DFT results

Compound & Symmetry & Functional & Result & observed \\
\hline
CuCdAl$_{3}$Sb$_{4}$ & P$\bar{4}$3m, #215 & r2SCAN+rVV10 & density 5.01 g/cc; decomposition energy (negative if stable) 129 meV/atom; cohesive energy E$_{c}$ 3.16 eV/atom; Fermi-level density of states 0.08 per eV per atom & - \\
FePtSb$_{6}$ & Pn$\bar{3}$, #201 & DFT-r2SCAN & density 8.28 g/cc; decomposition energy (negative if stable) -16 meV/atom; cohesive energy E$_{c}$ 3.42 eV/atom & - \\
Cs$_{3}$In$_{2}$As$_{3}$ & Cmme, #67 & DFT-r2SCAN & density 4.42 g/cc; decomposition energy (negative if stable) 33 meV/atom; cohesive energy E$_{c}$ 2.51 eV/atom & - \\
Ta$_{2}$Nb$_{6}$B & Cmcm, #63 & DFT-r2SCAN & density 10.42 g/cc; decomposition energy (negative if stable) 13 meV/atom; cohesive energy E$_{c}$ 6.90 eV/atom; Fermi-level density of states 1.06 per eV per atom & - \\
PtAu2Al6 & Immm & DFT-r2SCAN & density 7.79 g/cc; decomposition energy (negative if stable) 0 meV/atom; cohesive energy E$_{c}$ 4.43 eV/atom; Fermi-level density of states 0.32 per eV per atom & - \\
ordered Na$_{4.5}$Li$_{1.5}$Fe$_{3}$P$_{4}$O$_{16}$ & R3, #146 & r2SCAN+U & density 2.93 g/cc; decomposition energy (negative if stable) 51 meV/atom & - \\
YBiV$_{2}$O$_{8}$ & I$\bar{4}$, #82 & DFT-r2SCAN & density 5.96 g/cc; cohesive energy E$_{c}$ 5.90 eV/atom & - \\
Ba11InSb2As7 & Iba2 & r2SCAN+rVV10 & density 5.43 g/cc; decomposition energy (negative if stable) -3 meV/atom; cohesive energy E$_{c}$ 3.90 eV/atom & - \\
BaZrO(TeO$_{3}$)$_{2}$ & Ama2, #40 & r2SCAN+rVV10 & density 5.84 g/cc; cohesive energy E$_{c}$ 5.30 eV/atom & - \\
MgCo$_{2}$Ti$_{9}$I$_{6}$ & Pmm2, #25 & DFT-r2SCAN & density 4.51 g/cc; decomposition energy (negative if stable) 77 meV/atom; cohesive energy E$_{c}$ 3.91 eV/atom; Fermi-level density of states 0.24 per eV per atom & - \\
ScAlCO & P$\bar{3}$m1, #164 & r2SCAN+rVV10 & density 3.53 g/cc; decomposition energy (negative if stable) 182 meV/atom; cohesive energy E$_{c}$ 6.41 eV/atom & - \\
SrCaSn2N4 & R-3m & r2SCAN+rVV10 & density 6.42 g/cc; cohesive energy E$_{c}$ 4.38 eV/atom & - \\
Ba$_{3}$Y$_{4}$O$_{9}$ & R3, #146 & DFT-PBEsol & density 5.68 g/cc; decomposition energy (negative if stable) 11 meV/atom & - \\
WP & P63/mmc & DFT-r2SCAN & density 12.35 g/cc; decomposition energy (negative if stable) 80 meV/atom; cohesive energy E$_{c}$ 6.02 eV/atom; Fermi-level density of states 0.35 per eV per atom & WP (MnP-type, Pnma): density = 12.3 g/cm³ \\
Na$_{3}$Li$_{2}$SbO$_{5}$ & C2/m, #12 & DFT-r2SCAN & density 3.65 g/cc; decomposition energy (negative if stable) 48 meV/atom; cohesive energy E$_{c}$ 3.92 eV/atom & - \\
scandium zirconate & P$\bar{1}$, #2 & DFT-r2SCAN & density 4.81 g/cc; decomposition energy (negative if stable) 20 meV/atom; cohesive energy E$_{c}$ 7.32 eV/atom & - \\
BaZn$_{2}$O$_{3}$ & Immm, #71 & DFT-r2SCAN & density 6.59 g/cc; decomposition energy (negative if stable) 23 meV/atom; cohesive energy E$_{c}$ 4.28 eV/atom & - \\
Ag2CuTaTe4 & P-42m, #111 & DFT-r2SCAN & density 6.51 g/cc; decomposition energy (negative if stable) -6 meV/atom; cohesive energy E$_{c}$ 3.63 eV/atom & - \\
MgSc$_{7}$S$_{8}$ & Fm$\bar{3}$m, #225 & DFT-r2SCAN & density 3.50 g/cc; decomposition energy (negative if stable) 44 meV/atom; cohesive energy E$_{c}$ 5.37 eV/atom; Fermi-level density of states 0.53 per eV per atom & - \\
Zr6N5 & C2/m & DFT-r2SCAN & density 7.08 g/cc; decomposition energy (negative if stable) 6 meV/atom; cohesive energy E$_{c}$ 7.06 eV/atom; Fermi-level density of states 0.41 per eV per atom & - \\
Ca$_{2}$YN$_{2}$ & R$\bar{3}$m, #166 & DFT-r2SCAN & density 3.28 g/cc; decomposition energy (negative if stable) 13 meV/atom; cohesive energy E$_{c}$ 4.88 eV/atom; Fermi-level density of states 0.14 per eV per atom & - \\
AgScV$_{2}$Te$_{4}$ & R3m, #160 & DFT-r2SCAN & density 6.06 g/cc; decomposition energy (negative if stable) 74 meV/atom; cohesive energy E$_{c}$ 3.88 eV/atom & - \\
LiCr(TeO$_{3}$)$_{2}$ & P3, #143 & r2SCAN+U & density 5.02 g/cc; decomposition energy (negative if stable) 17 meV/atom & - \\
Tm2Au2In & P42/mnm & DFT-PBEsol & density 12.91 g/cc; Fermi-level density of states 0.57 per eV per atom & - \\
BaYb$_{3}$O$_{4}$ & R$\bar{3}$m, #166 & DFT-r2SCAN & density 9.83 g/cc; decomposition energy (negative if stable) 40 meV/atom; cohesive energy E$_{c}$ 5.47 eV/atom; Fermi-level density of states 0.79 per eV per atom & - \\
KBaTiNbO$_{6}$ & Pm, #6 & DFT-r2SCAN & density 5.26 g/cc; decomposition energy (negative if stable) 7 meV/atom; cohesive energy E$_{c}$ 6.19 eV/atom & - \\
ordered BeTe$_{0.6}$Se$_{0.4}$ & I$\bar{4}$m2, #119 & DFT-r2SCAN & density 4.77 g/cc; decomposition energy (negative if stable) 34 meV/atom; cohesive energy E$_{c}$ 3.71 eV/atom & - \\
Sn2AsTe & R-3m & DFT-r2SCAN & density 6.63 g/cc; cohesive energy E$_{c}$ 3.03 eV/atom; Fermi-level density of states 0.561 per eV per atom & - \\
CaNiCo$_{2}$O$_{6}$ & Cmcm, #63 & r2SCAN+rVV10 & density 4.76 g/cc; decomposition energy (negative if stable) -23 meV/atom; cohesive energy E$_{c}$ 5.16 eV/atom & - \\
Mg2SiB6 & P6/mmm & DFT-r2SCAN & density 2.87 g/cc; decomposition energy (negative if stable) 220 meV/atom; cohesive energy E$_{c}$ 4.97 eV/atom; Fermi-level density of states 0.14 per eV per atom & - \\
Ba4CaTiNb2O12 & Cm & DFT-r2SCAN & density 5.91 g/cc; decomposition energy (negative if stable) 7 meV/atom; cohesive energy E$_{c}$ 6.37 eV/atom & - \\
Sc$_{2}$BeAl$_{3}$ & P6$_{3}$/mmc, #194 & DFT-r2SCAN & density 2.97 g/cc; decomposition energy (negative if stable) 47 meV/atom; cohesive energy E$_{c}$ 4.18 eV/atom; Fermi-level density of states 0.62 per eV per atom & - \\